First-principles data

B1-molybdenum mononitride / PET-OMat-S (machine-learned potential) / ΔHf: -0.12 eV per atom [experimental value: MoN (phase not stated): formation enthalpy = -17 kcal/mol, or -0.369 eV/atom]
ordered PbS0.2Te0.8 [I4/mmm] / PET-OMAD-S (machine-learned potential) / ΔHf: -0.38 eV per atom
Hg5S3Se2 [R3m] / PBE+D3(BJ) (remark: doubtful: it includes the strain energy of another functional's geometry) / ΔHf: -0.16 eV per atom
TaSbO5 [I4mm] / r2SCAN+rVV10 (remark: doubtful: it includes the strain energy of another functional's geometry) / ΔHf: -2.09 eV per atom
TmCoSn [Pnma] / DFT-PBE / ΔHf: -0.48 eV per atom
BaPd2CSe [P4mm] / DFT-PBEsol / ΔHf: -0.19 eV per atom
MoPdGe [P4/nmm] / DFT-r2SCAN / ΔHf: -0.08 eV per atom
AgW2O6 [Fm-3m] / DFT-PBE (remark: doubtful: it includes the strain energy of another functional's geometry) / ΔHf: -1.85 eV per atom